Simulation summary

r2SCAN on r2SCAN+rVV10 geometries run on Si(100)(2×1) with 0.5 ML OH and 0.5 ML H paired on each dimer, with OH confined to one side of the row, C atom (in C4F5; bonded to 2 C, and to Si of the surface) of reacted hexafluorobutadiene (split into C4F5 (on Si) and F (on Si)), coverage 0.85 per nm² (remark: other products may be lower) finished: ground-state partial charge on C from Bader analysis = -0.19 e, C Bader charge (core-hole state, incl. hole charge) = -1.35 e, increase in the adsorbate's Bader electron population with the core hole (an overestimate of the charge transfer) = 0.26
DFT-r2SCAN run on amorphous InZnO_x (In/Zn = 1/5), Zn atom (bonded to 4 O; 3.02 Å from the defect) at an O vacancy (charge 0; the missing O was bonded to 4 Zn; nearest metals Zn at 1.7 Å, Zn at 1.9 Å, Zn at 2.1 Å, Zn at 2.8 Å and Zn at 2.9 Å) (remark: not checked against measurements; a learned potential made the glass; it may ionize in a larger cell; with the core hole its sign may differ) finished: initial-state Zn 1s core-level shift (CLS) from the mean Zn binding energy in the defect-free film = -0.18 eV, Zn 1s binding energy shift in the initial-state approximation, relative to the same atom without the defect = 0.15 eV
RPBE run on 6-atom Cu cluster on bare distorted cubic TaN(100), unreacted with the surface (remark: the same calculation in r2SCAN+rVV10 missed its lab check; a soft, vacancy-free slab, unlike the real crystal; the flat form isn't level) finished: energy of the heaped or upright form less the flat-lying form = -0.02 eV
CCSD(T)//ωB97X-D3(BJ) run on dissociation of SnFI2 into SnFI and I in the gas phase (remark: not checked against measurements) finished: bond dissociation energy at 0 K = 0.75 eV
DFT-r2SCAN run on As substituting for Si at the Σ11 (113)[1-10] symmetric tilt grain boundary in fluorite NiSi2, one solute atom per 0.72 nm² (remark: not checked against measurements) finished: impurity segregation energy at the most favourable site with respect to a substitutional lattice site in bulk NiSi2 (negative = exothermic) = -0.58 eV
PBEsol + Landauer transport run on NiSi(010)/TiN(111)/NiSi(010) sandwich with MnP-type NiSi and 7 atomic planes of N-terminated rock-salt TiN, listed from the bottom up, matched at 4:15:4 surface cells, strained by up to 3.7%, each crystal's close-packed rows turned from the last one's by 5° then 5° (remark: the same calculation in r2SCAN missed its lab check on sharp joins of pure metals; an idealized interface; may not be converged) finished: resistance–area product (RA) = 4.37 fΩ m², ⟨R⟩, average electron reflection probability = 71.6 %, Landauer–Büttiker conductance per unit area = 0.1638 ×10¹⁵ S/m²
r2SCAN molecular dynamics run on graphite(0001) slab, one impact of a neutral 48 eV Ar atom, incident along the normal, aimed at a point 0.1 Å from the highest C atom, on a line that passes 0.10 Å from C at the top and 1.36 Å from C at the top, slab at 0 K, depths below the host's highest atom, negative above it (remark: one trajectory, not a mean) finished: projectile depth at 0.9 fs = -3.42 Å, projectile depth at 5.1 fs = -2.77 Å, projectile depth at 9.4 fs = -2.12 Å, projectile depth at 14 fs = -1.48 Å, projectile depth at 18.3 fs = -0.98 Å, projectile depth at 20.5 fs = -0.80 Å
DFT-r2SCAN run on ferroelectric LiTaO3 in R3c, Ru on Li's site (remark: the spin is unsure) finished: unpaired electron count at charge -1 = 0.0, Ru local moment for q = +5 (PAW sphere) = 1.41 μ_B, Ru local moment for q = +4 (PAW sphere) = 2.08 μ_B, Ru local moment for q = +3 (PAW sphere) = 1.57 μ_B, Ru local moment for q = +2 (PAW sphere) = 0.86 μ_B
RPBE//r2SCAN+rVV10 run on clean InN(11-20) surface, reaction GaCl(g) → GaCl* (adsorption of a growth species), 1.40 nm² cell (remark: not checked against measurements) finished: Ead (< 0 for a bound adsorbate) = -1.24 eV
ωB97M-V//ωB97X-D3(BJ) run on gaseous PdO⁻, anion of: palladium monoxide finished: GS spin multiplicity = 2
DFT-HSE06 run on O vacancy with added N near the interface of SiO2 on Si3N4, 0.2 Å into the amorphous Si3N4 from interface 1 (remark: one site in one model; this method missed its lab check) finished: Fermi-contact term A_iso for N-14, atom of highest spin density, q = 0 = 24.4 MHz
PBE0-D3(BJ)/SMD//B3LYP-D4 run on aqueous cleavage of the Si-O bond of Si(OSi(OH)3)F2-OSi(OH)3 (a cluster model of SiO2) by H3PO4, 3 further explicit waters, etchant at 1 mol/L, an alternative to the lowest path found, associative path (remark: this method missed its lab check) finished: Gibbs free energy barrier at 25 °C (largest rise from the reactants or any preceding minimum) = 48.4 kJ/mol